compound  system  functional  result
transition state 3 of the Hf(OH)F₂-OHf(OH)₃ + HF₂⁻ reaction in water (Hf–O scission pathway, cluster model of HfO₂)  3 further explicit waters, etchant at 1 mol/L, a path on which the metal first binds the new group; at this point: Hf-O breaks  ωB97M-V/SMD//B3LYP-D4  Hf-O WBO (bond to leaving group) 0.14; net atomic charge of the hafnium centre from intrinsic atomic orbitals 1.85 e; intrinsic atomic orbital (IAO) charge of the departing oxygen -0.85 e
first transition state in the aqueous cleavage of the Hf-O bond of Hf(OSiH3)2(OH)-OSiH3 (a cluster model of a silicate of Hf) by F⁻  3 further explicit waters, etchant at 1 mol/L, a path on which the metal first binds the new group; at this point: Hf-F forms  ωB97M-V/SMD//B3LYP-D4  Hf-O WBO (bond to leaving group) 0.73; net atomic charge of the hafnium centre from intrinsic atomic orbitals 1.67 e; intrinsic atomic orbital (IAO) charge of the departing oxygen -0.96 e; Hf-F Wiberg bond order (forming bond) 0.14
transition state in the aqueous cleavage of the Hf-O bond of HfF3-OSi(OH)3 (a cluster model of a silicate of Hf) by OH⁻  3 further explicit waters, etchant at 1 mol/L, hydrolysis; at this point: Hf-O breaks  ωB97M-V/SMD//B3LYP-D4  Hf-O WBO (bond to leaving group) 0.06; net atomic charge of the hafnium centre from intrinsic atomic orbitals 1.87 e; intrinsic atomic orbital (IAO) charge of the departing oxygen -0.93 e
the first transition state in the aqueous cleavage of the Hf-O bond of HfF3-OHf(OH)3 (a cluster model of HfO2) by H3PO4  3 further explicit waters, etchant at 1 mol/L, a path on which the metal first binds the new group; at this point: Hf-O forms  ωB97M-V/SMD//B3LYP-D4  Hf-O WBO (bond to leaving group) 0.91; net atomic charge of the hafnium centre from intrinsic atomic orbitals 1.91 e; intrinsic atomic orbital (IAO) charge of the departing oxygen -0.83 e; Hf-O Wiberg bond order (forming bond) 0.06
first transition state in the aqueous cleavage of the Hf-O bond of HfF3-OSi(OH)3 (a cluster model of a silicate of Hf) by HF with H3O⁺  3 further explicit waters, etchant at 1 mol/L, its parts already together, a path on which the metal first binds the new group; at this point: Hf-F forms and H transfer  ωB97M-V/SMD//B3LYP-D4  Hf-O WBO (bond to leaving group) 0.32; net atomic charge of the hafnium centre from intrinsic atomic orbitals 1.87 e; intrinsic atomic orbital (IAO) charge of the departing oxygen -0.82 e; Hf-F Wiberg bond order (forming bond) 0.10